Bi2DyO4I in No. 123, H_i center, growth conditions giving the lowest defect formation energy by r²SCAN with HSE06 band edges (remark: further charges may be stable) => formation energy with the Fermi level at midgap 0.62 eV